DFT results

- amorphous InGaZnO4, Ga atom (bonded to 4 O; 2.59 Å from the defect) at an O vacancy holding one H (charge -1; as H on metal; the missing O was bonded to 1 In, 1 Ga and 1 Zn; nearest metals Zn at 1.7 Å, In at 1.9 Å, Ga at 2.3 Å, Ga at 2.6 Å and Ga at 3.1 Å): LAK on r2SCAN geometries (remark: such values missed their lab check; a learned potential made the glass; it may ionize in a larger cell; metals trap two of the electrons, and in HSE06 such forms are almost never as stable as charge +1) nuclear quadrupole coupling constant C_Q of ⁷¹Ga -19.3 MHz
- zinc-blende InP (space group F-43m), Pd on In's site, net spin 3 μB at charge 0 and 2 μB at charge -1: HISS (remark: the spin is unsure; such values missed their lab check) structural relaxation energy of the q = 0 state from the atomic positions of the q = -1 state 0.18 eV, mean number of phonons emitted (Huang–Rhys factor) on relaxing in charge state 0 from the charge -1 geometry 12, 1D effective phonon energy ħΩ, charge 0, 0/-1 CCD 14 meV, structural relaxation energy of the q = -1 state from the atomic positions of the q = 0 state 0.19 eV, mean number of phonons emitted (Huang–Rhys factor) on relaxing in charge state -1 from the charge 0 geometry 12, 1D effective phonon energy ħΩ, charge -1, 0/-1 CCD 14 meV
- reaction Cu(P(CH3)3)(Cp)* → Cu(cyclo[CCHCHCHCH])(P(CH3)3)* + H* on Al-terminated θ-CuAl2(001) precovered with 21.9 Cu per nm², 1.83 nm² cell: rev-vdW-DF2 (remark: this method missed its lab check on clean surfaces' barriers; the layer has a lower arrangement that the search missed; the surface itself rearranges; the layer is metastable) apparent activation energy relative to the gas-phase reactant -1.32 eV, change in transition-state energy from the clean surface, with both energies relative to the gas -0.60 eV
- V_Si near the nitrided SiO2/4H-SiC interface on the polar faces, 0.6 Å into the 4H-SiC from interface 1, the Si face, (0001), of 4H-SiC against nitrided SiO2, at a site bonded to 3 C + 1 N: hybrid DFT (HSE06) (remark: one site in one model; the defect moves or rebonds away from this site; this method missed its lab check) (+2/+1) charge transition level above the VBM of 4H-SiC 1.35 eV, E_CBM − ε(+2/+1) in 4H-SiC 1.79 eV, thermodynamic charge-state transition energy (+2/+1) measured from the valence band top of amorphous SiO2 3.90 eV, thermodynamic transition level (+2/+1), energy below the conduction band minimum of amorphous SiO2 3.57 eV, (+1/0) charge transition level above the VBM of 4H-SiC 1.83 eV, E_CBM − ε(+1/0) in 4H-SiC 1.31 eV
- single F-for-S substitution in a freestanding 2H-WS2 monolayer strained in plane to εxx = εyy = +2%: dielectric-dependent range-separated hybrid r2SCAN (remark: a charge is only barely stable; such values missed their lab check) (0/1-) CTL above the VBM 2.40 eV, (0/1-) CTL below the CBM 0.02 eV, (0/-1) transition level referenced to vacuum -3.92 eV
- aqueous reaction in which the ClO⁻ anion oxidizes the silicon–germanium bond of the SiGe model cluster SiH(GeH3)(OH)-GeH3, 3 further explicit waters, etchant at 1 mol/L, one-step oxidation: LC-ωPBE-D3(BJ)/SMD//B3LYP-D4 (remark: this method missed its lab check; the change with temperature is unreliable; only the oxidant's O transfer was searched, and its Cl transfer may be much faster; ωB97M-V's barriers for Ge and SiGe are far above those from measured etch rates) log₁₀(k_TST/s⁻¹) per bond (80 °C, [etchant] = 1 M) 4.2
- amorphous InZnO_x (In/Zn = 1/5), In atom (with a share of the trapped electrons; neighbours O at 2.19, 2.22, 2.23 and 2.23 Å; nearest metal Zn at 3.05 Å; 2.12 Å from the defect) at an O vacancy (charge 0; the missing O was bonded to 1 In and 3 Zn; nearest metals In at 2.1 Å, Zn at 2.2 Å, Zn at 2.5 Å, Zn at 2.7 Å and Zn at 3.1 Å): DFT (r2SCAN) (remark: a learned potential made the glass; it may ionize in a larger cell) defect-induced increase in the s-electron population of the atom's sphere 0.15
- rhombohedral lithium niobate (space group R3c), substitutional nickel impurity at the niobium site (NiNb): DFT (r2SCAN) (remark: this charge state isn't settled) Ni site-projected magnetic moment inside the PAW augmentation sphere, defect charge +2 -0.05 μB, Ni site-projected magnetic moment inside the PAW augmentation sphere, defect charge -2 0.90 μB, Ni site-projected magnetic moment inside the PAW augmentation sphere, defect charge -3 1.64 μB